Compound & Symmetry & System & Functional & Remark & Formation energy with the Fermi level at midgap [eV] \\
\hline
Zn3Mo2O9 & P21/m & Nb on Mo's site, site 2e at 0.83 0.25 0.28, in the growth that favours it most & r2SCAN with HSE06 band edges & further charges may be stable & 1.12 \\
barite (BaSO$_4$) & - & point defect Sm$_\text{Ba}$, in the growth regime where the defect forms most readily & r2SCAN with HSE06 band edges & - & 1.17 \\
BaNb$_2$O$_6$ & Pbam, No. 55 & point defect Ba$_\text{i}$, in the growth regime where the defect forms most readily & r2SCAN with HSE06 band edges & further charges may be stable & 0.79 \\
BaSnF6 & R-3 & niobium on the tin site (NbSn), in the growth that favours it most & r2SCAN with HSE06 band edges & - & -1.04 \\
ZrCuSiAs-type LaZnAsO & - & point defect F$_\text{O}$, in the growth regime where the defect forms most readily & r2SCAN with HSE06 band edges & further charges may be stable & -0.19 \\
K2Zn(H2P2O7)2·2H2O & P-1 & H vacancy, site 2i at 0.45 0.23 0.43, in the growth that favours it most & r2SCAN with HSE06 band edges & - & 0.35 \\
ScAl$_3$N$_4$ & Cm, No. 8 & point defect Mg$_\text{Sc}$, in the growth regime where the defect forms most readily & r2SCAN with HSE06 band edges & - & -0.34 \\
BaGe$_2$O$_5$ & Cmce, No. 64 & point defect Ba$_\text{i}$, in the growth regime where the defect forms most readily & r2SCAN with HSE06 band edges & - & 6.38 \\
La$_3$CuO$_2$S$_3$ & Pnma, No. 62 & point defect F$_\text{S}$, 4c site (0.09, 0.25, 0.43), most favorable growth conditions for this defect & r2SCAN with HSE06 band edges & further charges may be stable & 1.22 \\
B3 ZnO & - & point defect In$_\text{Zn}$, in the growth regime where the defect forms most readily & r2SCAN with HSE06 band edges & further charges may be stable & -0.66 \\
Mg$_2$GeO$_4$ & Pnma, No. 62 & point defect Sb$_\text{Ge}$, in the growth regime where the defect forms most readily & r2SCAN with HSE06 band edges & - & 1.38 \\
Ba$_2$GaGeN & P2$_1$/m, No. 11 & point defect O$_\text{N}$, in the growth regime where the defect forms most readily & r2SCAN+rVV10 with HSE06 band edges & further charges may be stable & 0.29 \\
Bi7Nb3O18 & P1 & Pb on Bi's site, site 1a at 0.91 0.71 0.41, in the growth that favours it most & r2SCAN with HSE06 band edges & - & 0.19 \\
CdZn$_3$O$_4$ & Pmn2$_1$, No. 31 & point defect Cd$_\text{i}$, in the growth regime where the defect forms most readily & r2SCAN with HSE06 band edges & further charges may be stable & 0.66 \\
BaSb$_2$O$_6$ & P-31m, No. 162 & point defect Tb$_\text{Ba}$, in the growth regime where the defect forms most readily & r2SCAN with HSE06 band edges & further charges may be stable & 0.68 \\
CsHoCdTe$_3$ & Cmcm, No. 63 & point defect Mn$_\text{Ho}$, in the growth regime where the defect forms most readily & r2SCAN+rVV10 with HSE06 band edges & - & 0.23 \\
scheelite-type ScVO$_4$ & I4$_1$/a, No. 88 & vanadium self-interstitial, in the growth regime where the defect forms most readily & r2SCAN with HSE06 band edges & further charges may be stable & 0.41 \\
Lu$_2$Ge$_2$O$_7$ & P-1, No. 2 & point defect Al$_\text{Ge}$, Wyckoff position 2i (0.3, 0.33, 0.73), at the chemical potential limit that most favours the defect & r2SCAN with HSE06 band edges & further charges may be stable & 0.81 \\
Mg$_4$ZrN$_4$ & P-1, No. 2 & point defect Nb$_\text{Zr}$, in the growth regime where the defect forms most readily & r2SCAN with HSE06 band edges & further charges may be stable; Its formation energy is below zero at every Fermi level, so either the crystal takes up this defect in bulk, or a competing phase that would limit it isn't listed & -1.43 \\
CsTaB2O6 & Pmn21 & W on Ta's site, in the growth that favours it most & r2SCAN with HSE06 band edges & - & -0.70 \\
Sb2O3 & Pccn & Fe on Sb's site, in the growth that favours it most & r2SCAN with HSE06 band edges & further charges may be stable & 1.37 \\
Ba$_2$Y(CO$_3$)$_2$F$_3$ & Pbcn, No. 60 & point defect Y$_\text{Ba}$, in the growth regime where the defect forms most readily & r2SCAN with HSE06 band edges & - & 1.36 \\
RbTmP$_4$O$_{12}$ & P2$_1$/c, No. 14 & point defect N$_\text{O}$, Wyckoff 4e, fractional coordinates (0.27, 0.05, 0.6), defect formation energy minimized over allowed chemical potentials & r2SCAN with HSE06 band edges & further charges may be stable & 1.23 \\
La$_6$WO$_{12}$ & R-3, No. 148 & point defect W$_\text{i}$, in the growth regime where the defect forms most readily & r2SCAN with HSE06 band edges & further charges may be stable & -0.50 \\
AgCuGa2O4 & P-6m2 & Mg on Ga's site, in the growth that favours it most & r2SCAN with HSE06 band edges & further charges may be stable & 0.34 \\
GaN & - & point defect Ge$_\text{Ga}$, in the growth regime where the defect forms most readily & r2SCAN with HSE06 band edges & further charges may be stable & 0.18 \\
ZnBeTe2 & Pmn21 & Ho on Zn's site, in the growth that favours it most & r2SCAN+rVV10 with HSE06 band edges & - & 2.35 \\
rhombohedral YOF & - & point defect W$_\text{i}$, in the growth regime where the defect forms most readily & r2SCAN with HSE06 band edges & further charges may be stable & 5.42 \\
Ba$_2$GeO$_4$ & P2$_1$/c, No. 14 & point defect K$_\text{Ba}$, Wyckoff 4e, fractional coordinates (0.32, 0.66, 0.58), defect formation energy minimized over allowed chemical potentials & r2SCAN with HSE06 band edges & - & -0.51 \\
hexagonal RbMgF3 & P63/mmc & interstitial F, in the growth that favours it most & r2SCAN with HSE06 band edges & - & 0.86 \\
Hf$_3$SiO$_8$ & I-42m, No. 121 & point defect F$_\text{O}$, Wyckoff position 8i (0.19, 0.19, 0.16), at the chemical potential limit that most favours the defect & r2SCAN with HSE06 band edges & further charges may be stable & -0.42 \\
Zn$_2$As$_2$O$_7$ & C2/c, No. 15 & point defect Mo$_\text{As}$, at (0.07, 0.48, 0.87), Wyckoff 8f, defect E$_{form}$ minimized over allowed chemical potentials & r2SCAN with HSE06 band edges & - & -0.11 \\